Calculated properties

[DFT (r2SCAN)] cubic intermetallic PtAl2 (Fm-3m, #225), free-standing [110] nanowire (d = 0.46 nm), periodic Al3Pt cell of 4 atoms, competing spin-polarized solution, site moments reaching 0.04 μ_B and adding up to 0.1 μ_B per cell (remark: not checked against measurements; another spin state competes): G_ball/A (300 K, transport along the wire) = 1.81 ×10¹⁵ S/m²
[rev-vdW-DF2] the transition state for diffusion of N into the Si-terminated IrSi(011) surface, axes b < a < c, the most weakly bound atom of an adsorbed layer of 5.1 N atoms/nm² (4 per cell), with the others left on the surface, between its most stable site on the surface and that up to 2.15 Å deep (remark: the layer reconstructs the surface, and other reconstructions may be lower; a whole plane shifted sideways, so it may depend on the slab's size; the saddle leads to a state with another adatom moved): ν⊥(N) (lower of two modes perpendicular to the path, fixed host) = 507 cm⁻¹, frozen-host vibration frequency of the nitrogen atom for the harder of its two modes transverse to the path = 757 cm⁻¹
[DFT (r2SCAN)] amorphous In-Ga-Zn oxide (In:Ga:Zn = 2:3:1), Ga atom (bonded to 5 O; to 4 O without the defect; 3.71 Å from the defect) at an O vacancy (charge +2; the missing O was bonded to 2 In, 1 Ga and 1 Zn; nearest metals In at 2.3 Å, Zn at 2.3 Å, In at 2.9 Å, Ga at 2.9 Å and Ga at 3.4 Å) (remark: such values missed their lab check; a learned potential made the glass): NQCC C_Q for Ga-71 = 8.4 MHz, EFG tensor asymmetry = 0.87
[HISS] As dangling bond (backed by two Ga and one As) with O in place of the As near the interface of Al2O3 on As-terminated GaAs(001), 1.2 Å into GaAs from its As-terminated (001) underside, which forms interface 2 with Al2O3 (remark: one site in one model; the same calculation in HSE06 missed its lab check): (-1/-2) charge transition level above the VBM of GaAs = 0.99 eV
[r²SCAN+rVV10] α-cristobalite SiO2(101) with 4.9 single silanols per nm², band of the O-H stretch of hydrogen-bonded OH bonded to Si (the higher in wavenumber of 2 such; one mode per cell) at the reacting site after the step O-Hf(C5H5)(NMe2)2* → O-HfH(C5H5)(NMe2)* + MeN=CH2 (earlier: HfCp(NMe2)3 binds at O-H and loses NMe2 as HNMe2), 1.6 nm² cell (remark: not checked against measurements; the product may have lower forms): integrated IR absorption intensity per cell, polarised along the surface normal = 230 km/mol
[RPBE] interfacial Hf in the Mo(110)/N-TiN(111) coincidence interface (N-terminated TiN), area per solute 0.98 nm², supercell with 14:13 surface cells, rotation angle 0.8°, in-plane strains in TiN of 0.2% and -2.7% (remark: the same calculation in r2SCAN missed its lab check; an idealized interface, with no sites tried inside the TiN; the fracture surfaces are metastable): Δ(2γ_int) per solute atom in the Rice-Wang model, solute on the TiN fracture surface (negative = embrittling) = -2.23 eV
[HSE06 on r²SCAN geometries] amorphous InGaZnO4 (cooled at 3 K/ps), O atom (bonded to 2 In and 1 Ga; 3.77 Å from the defect) at an O vacancy with one H 4.4 Å away (charge +1; as H on metal; the missing O was bonded to 2 Ga and 1 Zn; the metals nearest to the vacant site are Ga at 1.8 Å, Ga at 2.0 Å, Zn at 2.7 Å, Zn at 2.9 Å and Zn at 3.2 Å) (remark: such values missed their lab check; a learned potential made the glass): ¹⁷O quadrupolar coupling constant C_Q = 5.98 MHz
[RPBE//rev-vdW-DF2] WSi2(112) surface reaction Si3H8* → SiH3SiHSiH3* + H* (tetragonal structure, Si-terminated slab, 9.6 at./nm² of preadsorbed Si), simulation cell of 1.24 nm² in the surface plane (remark: the reactant is unbound in this method, so this means little): activation energy from the adsorbed reactant = 0.46 eV
[harmonic transition-state theory on r²SCAN+rVV10//rev-vdW-DF2] CH2NH2* → CHNH2* + H* on the Si-terminated Mo5Si3(110) surface (remark: the same calculation in rev-vdW-DF2 missed its lab check on barriers): 200 °C forward rate constant, log10(k/s⁻¹) = 4.2, 300 °C forward rate constant, log10(k/s⁻¹) = 5.6, 400 °C forward rate constant, log10(k/s⁻¹) = 6.6, lg(k_rev/s⁻¹) at 300 °C, site-normalised, unit coverages = 4.1
[TASK] zinc on the aluminum site near the interface of a-Al2O3 on a-InGa3Zn2O8, 4-coordinated site (all O) in amorphous Al2O3, 0.2 Å away from interface 2 (remark: one site in one model; the glass itself may hold the carrier; involves a charge at which the stack's own anions bond to each other; the same calculation in HSE06 missed its lab check): Et − Ev (+1/-1), a-InGa3Zn2O8 = 0.32 eV
[r²SCAN on HSE06 geometries] sinoite (N2OSi2), carbon–phosphorus complex (C_N–P_Si), charge -1, spin 1/2, about C1 symmetry, nucleus: N with 2 Si at 1.68 to 1.70 Å and 1 P at 1.86 Å, 1.86 Å from the atom with the most spin (remark: this charge is never the stable one; in a test radical the isotropic part was over 25% off the all-electron value): a_iso(¹⁴N) = 85.1 MHz, ¹⁴N anisotropic hyperfine constant b (A∥ = a + 2b) = 8.83 MHz
[ωB97M-V//ωB97X-D3(BJ)] gas-phase abstraction from IrH(PF3)4 by atomic chlorine to form Ir(PF3)4 and HCl: Eckart tunnelling factor κ at 100 °C for the highest TS = 1, Eckart tunnelling factor κ at 200 °C for the highest TS = 1, Eckart tunnelling factor κ at 300 °C for the highest TS = 1, Eckart tunnelling factor κ at 400 °C for the highest TS = 1
[optB88-vdW on rev-vdW-DF2 geometries] clean rutile GeO2 (110) surface, ordered monolayer of the phosphonic acid C8H19O3P (R-PO(OH)2 → RPO3H* + H*, R = octyl, H* on a surface anion), molecules packed at 2.8 per nm², 1 to a cell (remark: this kind of calculation missed its lab check; sensitive to the slab's thickness; such changes were mostly too negative): work function shift ΔΦ on coating (vacuum-level step, excluding band bending) = -2.37 eV
[hybrid DFT (HSE06)] O vacancy defect near the polar-face SiO2/4H-SiC interface, model no. 3, depth 2.7 Å in a-SiO2 from interface 1, on Si-face 4H-SiC (0001), site with 2 Si bonds (remark: one site in one model; a metastable level; this method missed its lab check): Et − Ev (+1/0), a-SiO2 = 2.67 eV, trap depth below the conduction band of amorphous SiO2, +1/0 transition = 4.80 eV
[hybrid DFT (HSE06)] β-N4Si3, boron–silicon complex (B_Si–Si_N), N site surrounded by 3 Si atoms averaging 1.74 Å away, m_tot(q = -1) = 1 μB, m_tot(q = -2) = 0 μB, q = -1 not in its ground-state configuration (remark: one charge is never the lowest (negative U); the same atoms are lower as another defect; such values missed their lab check): E_rel (q = -1, from the q = -2 geometry) = 0.96 eV, Huang–Rhys factor on the q = -1 potential energy surface, starting from the q = -2 structure = 28, effective harmonic phonon energy of the q = -1 potential energy curve in the -1/-2 configuration coordinate diagram = 29 meV, E_rel (q = -2, from the q = -1 geometry) = 0.96 eV, Huang–Rhys factor on the q = -2 potential energy surface, starting from the q = -1 structure = 26, effective harmonic phonon energy of the q = -2 potential energy curve in the -1/-2 configuration coordinate diagram = 31 meV
[r²SCAN on HSE06 geometries] orthorhombic HfO2 (hafnium oxide) (Pca21, #29), fluorine–nitrogen complex (F_O–N_O), charge +1, spin 1/2, on the O site with 3 Hf at a mean 2.10 Å and the O site with 3 Hf at a mean 2.10 Å, about C1 symmetry, nucleus: O with 3 Hf at 2.03 to 2.15 Å, 2.81 Å from the atom with the most spin (remark: the electron may be partly the host's own; in a test radical the isotropic part was over 25% off the all-electron value): Fermi contact hyperfine coupling a_iso of ¹⁷O = -10.3 MHz, ¹⁷O dipolar hyperfine coupling T (A∥ = a_iso + 2T) = -4.22 MHz
[G0W0@ωB97X-D3(BJ)//ωB97X-D3(BJ)] gaseous HfCl(NH2)2, name: diamidochlorohafnium (remark: not checked against measurements): binding energy of the occupied level numbered 1 from the HOMO, degenerate sets counted once = 6.5 eV, binding energy of the occupied level numbered 2 from the HOMO, degenerate sets counted once = 10.1 eV, binding energy of the occupied level numbered 3 from the HOMO, degenerate sets counted once = 11.6 eV, binding energy of the occupied level numbered 4 from the HOMO, degenerate sets counted once = 12.3 eV, binding energy of the occupied level numbered 5 from the HOMO, degenerate sets counted once = 13.2 eV, binding energy of the occupied level numbered 6 from the HOMO, degenerate sets counted once = 13.9 eV
[hybrid DFT (HSE06)] hexagonal La2O3 (P-3m1), Zr on La's site next to a vacancy of O, charge 0, spin 1/2, on the O site with 4 La at a mean 2.39 Å, about Cs symmetry, nucleus: La with 6 O at 2.34 to 2.78 Å, 3.76 Å from the atom with the most spin (remark: this charge is never the stable one): spin density integrated over the atom's Voronoi cell = 0.100 electrons, PAW-sphere s spin population of the atom = 0.002 electrons, l = 1 component of the spin population in the atom's PAW sphere = 0.006 electrons, d-orbital spin population in the atom's PAW sphere = 0.034 electrons, f component of the site's PAW-sphere spin magnetisation = 0.004 electrons
[LAK on r²SCAN geometries] non-crystalline Ga-Zn oxide of metal composition Ga:Zn = 1:2, Ga atom (bonded to 4 O; 2.37 Å from the defect) at an O vacancy (charge 0; the missing O was bonded to 2 Ga and 1 Zn; nearest metals Zn at 1.5 Å, Ga at 1.9 Å, Ga at 2.4 Å, Zn at 3.2 Å and Zn at 3.4 Å) (remark: such values missed their lab check; a learned potential made the glass): NQCC C_Q for Ga-71 = 20.0 MHz
[ωB97X-D3(BJ)] gas-phase ligand-exchange reaction RuHCl(CO)3 + BH3 → RuH2(CO)3 + BH2Cl: 298 K reaction entropy at 1 bar = 15.5 J/(mol K), ΣZPE(products) − ΣZPE(reactants) = 1.3 kJ mol⁻¹
[rev-vdW-DF2//r²SCAN+rVV10] fluorinated α-Al2O3(0001) with 10.2 F/nm², ligand transfer F* + Hhfac → hfac* + HF, which hands hfac to a top Al atom (originally bonded to 2 O and 2 F), lateral cell area of 1.37 nm² (remark: not checked against measurements; the starting site has a lower form): energy of the most stable bound configuration located relative to reactants at infinite separation = -1.12 eV, ΔE_rxn from the most strongly bound state found to the separated products = 0.66 eV
[ωB97M-V/SMD//B3LYP-D4] the aqueous cleavage of the Si-C bond of Si(OH)3-CH2Si(OH)3 (a cluster model of SiC or SiCO) by water, 3 further explicit waters, in pure water, associative path (remark: this method missed its lab check; in ωB97M-V/SMD it lies below a neighboring minimum, so is no barrier from that side): free energy of TS1 with respect to the isolated reactants at 25 °C (Si–O formation with 2 H transfers) = 98.3 kJ mol⁻¹
[rev-vdW-DF2//r²SCAN+rVV10] hydroxylated wurtzite ZnO(0001) (5.6 bridging OH per nm²) with adsorbed NO, not dissociated, surface concentration 0.92E14 cm-2 (remark: not checked against measurements; a self-trapped state could be lower; the gap nearly closes, so it's sensitive to the cell and method; the slab has an unscreened polarization field; a bond of the surface opens): ΔE_ads (negative means binding) = -0.78 eV
[optB86b-vdW on r²SCAN geometries] cubic intermetallic RuTi (Pm-3m, #221), vacancy-mediated migration of cadmium, replacing titanium, with a titanium-site vacancy as its partner (remark: the same calculation in r2SCAN missed its lab check; may not be converged with the cell's size; an upper bound): activation energy of diffusion at a fixed vacancy concentration = 2.85 eV
[hybrid DFT (HSE06)] wurtzite GaN (P63mc), Cd on Ga's site next to In on Ga's site, charge +1, spin 1, about C1 symmetry: combined contribution of all cadmium atoms to the net spin magnetisation = 0.07 electrons, combined contribution of all gallium atoms to the net spin magnetisation = -0.07 electrons, combined contribution of all indium atoms to the net spin magnetisation = 0.00 electrons, combined contribution of all nitrogen atoms to the net spin magnetisation = 2.00 electrons
[DFT (r2SCAN)] orthorhombic TiSi (titanium silicide) (Pnma, #62), vacancy-mediated migration of nickel, Ti-site substitution plus Ti vacancy, b < c < a cell convention (remark: not checked against measurements; activation energies built on it missed their lab check): migration energy along [010] = 3.22 eV, upper bound on the 3D migration barrier = 3.68 eV, maximum saddle-point energy of the dopant-moving jumps, with the lowest dopant–vacancy pair as zero = 0.85 eV
[transition-state theory with Eckart tunneling on ωB97M-V//ωB97X-D3(BJ)] gas-phase protolysis Ti(NH2)2CpCl + NH3 → Ti(NH2)3Cp + HCl (remark: this method missed its lab check on rates; a lower saddle may exist): decadic logarithm of the reaction rate constant in cm³ per molecule per second at 100 °C in the high-pressure limit = -26.0, decadic logarithm of the reaction rate constant in cm³ per molecule per second at 200 °C in the high-pressure limit = -23.1, decadic logarithm of the reaction rate constant in cm³ per molecule per second at 300 °C in the high-pressure limit = -21.2, decadic logarithm of the reaction rate constant in cm³ per molecule per second at 400 °C in the high-pressure limit = -19.8
[CCSD(T)//ωB97X-D3(BJ)] gas-phase dissociative ionization e⁻ + MoO2(OiPr) → MoO2 + OiPr⁺ (rearranged) + 2 e⁻ (remark: not checked against measurements; some of this molecule's thresholds have a large triples correction): 0 K thermochemical limit for the reaction = 10.37 eV
[DFT (r2SCAN)] interstitial H at the coincidence interface of Si-terminated NiSi2(111) with O-terminated α-quartz SiO2(0001), most stable site, one solute atom per 0.88 nm², matched at 7:4 surface cells, rotated by 19.1°, SiO2 strained by 2.4% and 2.4% (remark: an idealized interface, with no sites tried inside the SiO2; the partner has distorted): d_min(H-Si) at the H solute = 1.61 Å, d_min(H-Ni) at the H solute = 1.62 Å, Bader charge of the hydrogen solute = -0.62 e, Voronoi cell volume of the H solute = 12.1 Å3
[ωB97M-V//ωB97X-D3(BJ)] gas-phase ligand-exchange reaction MoH(O)2F + SiH4 → MoH2(O)2 + SiH3F (remark: not checked against measurements): ΔHr(T = 298 K) = 25.8 kJ mol⁻¹, Gibbs free energy of reaction at 100 °C and 1 bar = 23.5 kJ mol⁻¹, Gibbs free energy of reaction at 200 °C and 1 bar = 23.0 kJ mol⁻¹, Gibbs free energy of reaction at 300 °C and 1 bar = 22.5 kJ mol⁻¹, Gibbs free energy of reaction at 400 °C and 1 bar = 22.1 kJ mol⁻¹
[HISS] rutile O2Sn (P42/mnm, #136), chromium-for-tin substitution (Cr_Sn), M_tot = 1 μ_B at q = +1, M_tot = 2 μ_B at q = 0 (remark: the spin is unsure): mass-weighted displacement ΔQ between charge states +1 and 0 = 2.46 amu^½ Å, largest single-atom relaxation between charge states +1 and 0 = 0.13 Å
[r²SCAN + Landauer transport] Mn replacing Ni at a (101) twin boundary in NiSi (MnP-type), solute concentration per unit boundary area: 1.98 nm⁻² (remark: this method missed its lab check on pure metals' clean boundaries; a lower structure may exist; the solute hardly binds there; the solute's site lies off the boundary plane; the functionals differ widely on the added resistance; what a magnetic solute adds depends strongly on the functional; may not be converged): spin-resolved specific resistance (spin up) = 2.64 fΩ m², spin-down resistance-area product = 4.10 fΩ m²